First-principles data

crystal; symmetry; system; theory; remark; smallest-magnitude principal value of the ³¹P hyperfine tensor [MHz]; median-magnitude eigenvalue of A(³¹P) [MHz]; ³¹P HFC A_zz (principal value of largest magnitude) [MHz]
3C-SiC; F-43m; vacancy-phosphorus pair (Va_C–P_Si), 3C polytype, charge 0, spin 1/2, about Cs symmetry, nucleus: P with 3 C at 1.86 Å, part of the defect, 3.19 Å from the atom with the most spin; HSE; the isotropic part lacks core polarization; -0.30; 6.32; 15.2
GaP; -; hydrogen-vacancy pair (Hᵢ–Va_Ga), charge -1, spin 1/2, about Cs symmetry, nucleus: P with 4 Ga at 2.36 to 2.38 Å, 3.8 Å from the atom with the most spin; HSE; the isotropic part lacks core polarization; 17.9; 18.7; 66.2